crystal, space group, theory, formation energy [eV/atom], measured
Rb₂CaBr₄, C2/m, DFT (r2SCAN), -2.25, -
Ag₂CdSiSe₂Te₂, Fmm2, hybrid DFT (HSE06), -0.36, -
CaPbO3, Pnma, hybrid DFT (HSE06), -1.73, -
Mg3Y4Co2, P2/m, DFT (PBEsol), -0.16, -
AgTaS₃, Cmcm, DFT (PBEsol), -0.74, -
C40 niobium disilicide, -, DFT (PBEsol), -0.66, "formation enthalpy = -138.1 kJ/mol (hexagonal, 298 K)"
Ca2Mg10AlIn2Ga, C2, hybrid DFT (HSE06), -0.15, -
Mg₃Rh₂NiIn₃, P6̄2m, DFT (PBEsol), -0.31, -